Within r2SCAN+rVV10, the P-3m1 platinum diselenide (0001)/Pm-3m BaNbO<sub>3</sub> (111) interface is found to have an ideal work of separation of 2.01 J m-2, a minimum distance across the interface d<sub>min</sub> of 2.43 Å and a work function difference (PtSe<sub>2</sub> minus BaNbO<sub>3</sub>) of 0.862 eV. Within r2SCAN+rVV10, Bi(0001) on Sc2O3(110) (bixbyite structure) (remark: this method failed a lab check: a work of adhesion's change between two substrates) is found to have an ideal work of separation of 0.410 J m-2, a work of adhesion (capped at twice the metal surface energy) of 0.415 J m-2 and a Young contact angle θ<sub>Y</sub> of 70.6 °. Within r2SCAN+rVV10, the Pnnm ruthenium diphosphide (101)/R3m cesium germanium iodide (11-20) interface is found to have an ideal work of separation of 0.586 J m-2, a minimum distance across the interface d<sub>min</sub> of 2.41 Å and an interfacial dipole of -0.136 eV. Within r2SCAN+rVV10, the R-3m gallium germanium telluride (0001)/Fm-3m strontium oxide (100) interface is found to have an ideal work of separation of 0.313 J m-2, a minimum distance across the interface d<sub>min</sub> of 3.53 Å and an interfacial dipole of 0.387 eV.